Simulation summary

Ba2SnSiS6 (C2) by HSE06 (remark: doubtful: the cell and its end members may not have kept one structure) -> enthalpy of mixing ΔH_mix from the C2/m end members BaSiS3 and BaSnS3 18.72 meV atom⁻¹